With r2SCAN+rVV10, we obtain for Mn2TeSe3 (P-3m1, trigonal) an exfoliation energy of 22.6 meV/Å², an exfoliation energy of 87 meV/atom, a layer states at Fermi level of 0.31 per eV per atom, a layer work function of 5.05 eV and a layer net moment of 6.03 μB per formula unit.

With r²SCAN, we obtain for a (101)-oriented surface of Nb5Ge3 (I4/mcm, tetragonal) (outermost layer Nb, subsurface Ge) a tensile surface stress averaged over directions of 1.3 N/m.

With r²SCAN, we obtain for a (10-2)-oriented surface of InTa3O9 (P21/m, monoclinic) (outermost layer 2 O, subsurface 2 O and O, from the bulk band edges) an ionization potential of 7.87 eV.

With r²SCAN, we obtain for CaZn2P2 (P-3m1, trigonal) a formation energy of -0.85 eV per atom.